Computed values

formula; symmetry; method; shear modulus of elasticity [GPa]; modulus of elasticity in tension [GPa]
V2OI2; I4/mmm; r²SCAN+rVV10; 25; 60
CrMo2BO6; Pnma; r²SCAN+U; 84; 220
SbB2O3F3; P21; r²SCAN+rVV10; 23; 56
TiRuO4; P-421m; r²SCAN+U; 106; 277
CoCr3Te6; P-31c; r2SCAN; 32; 81
Sm2Nb2O7; Fd-3m; r2SCAN; 88; 228
MnIrBe2; Fm-3m; r2SCAN; 116; 289
Hf12Re3Ir49; Fm-3m; r2SCAN; 197; 488
Mn3AlC; Pm-3m; r2SCAN; 78; 192
orthorhombic SrPbO3; -; r²SCAN+rVV10; 58; 151
Nb3Fe8Zn; R3m; r2SCAN; 91; 232
Sr2MnN3; Cmcm; r2SCAN; 46; 119
Co3Se4; C2/m; r2SCAN; 50; 125
V3GaC2; P63/mmc; r2SCAN; 151; 368
NiAs-type MnSb; P63/mmc; r2SCAN; 35; 86
NbCr4Al7; P4/mmm; r2SCAN; 65; 164
B13As3; P1; r²SCAN+rVV10; 157; 361
InGeSb; Pmn21; r²SCAN+rVV10; 28; 70
Sr2Ru2O7; Fd-3m; r2SCAN; 87; 222
Mn2IrPd2Zn; P4/mmm; r2SCAN; 68; 180
ordered Hg0.5Cd0.5Se; Pna21; r²SCAN+rVV10; 13; 36
Sr4GeTe2; I-42d; r²SCAN+rVV10; 21; 53
ScNb3Fe3CoAl16; P4mm; r2SCAN; 89; 217
BaZr2O5; Cmmm; r2SCAN; 73; 191